Q: What does DFT (r2SCAN) give for a free-standing 0.69 nm thick (111) film of Al2 Au1 (space group Fm-3m) (6 atomic layers, both faces Al-terminated and cut 0.87 Å above the next Au layer, 300 K, current along [1-21]) (remark: not checked against measurements)?
A: The ballistic Landauer conductance per width is 7.50 G₀/nm, the ballistic conductance per unit cross-sectional area is 0.838 ×10¹⁵ S/m², the ballistic conductance per area normalized to the bulk value is 1.13 and the σ/σ_bulk (same constant τ) is 0.776.

Task: estimate the DFT (r2SCAN) result for a free-standing 1.28 nm thick (001) film of Rh1 Si1 (space group Pnma) (16 atomic layers, both faces Si-terminated and cut 0.93 Å above the next Rh layer, 300 K, current along [100]) (remark: not checked against measurements).
Answer: ballistic Landauer conductance per width 2.78 G₀/nm, ballistic conductance per unit cross-sectional area 0.169 ×10¹⁵ S/m², ballistic conductance per area normalized to the bulk value 1.44 and σ/σ_bulk (same constant τ) 1.60

Task: estimate the PBEsol + non-self-consistent spin-orbit coupling on rescaled r²SCAN geometries result for a free-standing 1.17 nm thick (101) film of Si1 Ta2 (space group I4/mcm) (18 atomic layers, both faces Ta-terminated and cut 0.34 Å above the next Si layer, 300 K, current along [010]) (remark: not checked against measurements).
Answer: ballistic Landauer conductance per width 3.44 G₀/nm, ballistic conductance per unit cross-sectional area 0.228 ×10¹⁵ S/m², ballistic conductance per area normalized to the bulk value 0.888 and σ/σ_bulk (same constant τ) 0.383

Q: What does RPBE on rescaled r²SCAN geometries give for a free-standing 1.29 nm thick (001) film of Pt2 Si1 (space group I4/mmm) (9 atomic layers, both faces Si-terminated, 300 K, current along [110]) (remark: not checked against measurements)?
A: The width-normalised ballistic conductance for a chemical potential shift of -0.2 eV is 8.62 G₀/nm, the width-normalised ballistic conductance for a chemical potential shift of -0.1 eV is 8.27 G₀/nm, the width-normalised ballistic conductance for a chemical potential shift of +0.1 eV is 6.91 G₀/nm and the width-normalised ballistic conductance for a chemical potential shift of +0.2 eV is 7.20 G₀/nm.